{"formula": "WTi3Mo2C6", "sg": "C2/m, monoclinic", "case": "neutral Ti monovacancy (V_{Ti}) (site 2 of 2), 36-atom host supercell", "xc": "DFT (r2SCAN)", "density of states within about 0.4 eV of the Fermi level [states/eV per atom]": 0.302}
{"formula": "PtAuAgZn", "sg": "P4mm, tetragonal", "xc": "hybrid DFT (HSE06)", "remark": "doubtful: it includes the strain energy of another functional's geometry", "formation energy [eV per atom]": -0.3}
{"formula": "Pd2NiZn", "sg": "P4/mmm, tetragonal", "xc": "DFT-PBEsol", "lattice constant a [Å]": 4.240, "lattice constant c [Å]": 2.907}
{"formula": "Y4IrAg3", "sg": "P4/mmm, tetragonal", "xc": "DFT (r2SCAN)", "volume [Å³ per atom]": 23}
{"formula": "CaAuGa", "sg": "Imm2", "case": "(100) surface, 6.7 Å film", "xc": "DFT-PBEsol", "work function [eV]": 3.8}
{"formula": "(010) Sr2Ag2ZrS5 surface", "sg": "C2/m, monoclinic", "case": "7.7-Å-thick slab", "xc": "TASK", "electron affinity [eV]": 2.8}
{"formula": "NiCuAl3", "sg": "R3m", "case": "(11-20) surface, 4.2 Å film", "xc": "mBEEF", "remark": "doubtful", "density of states within about 0.2 eV of the Fermi level [states/eV per atom]": 0.702}
{"formula": "W2MoAl", "sg": "Ama2, orthorhombic", "case": "Fe substitutional on Mo (Fe_{Mo}), substitution level 1/8", "xc": "hybrid DFT (HSE06)", "density of states within about 0.4 eV of the Fermi level [states/eV per atom]": 0.363}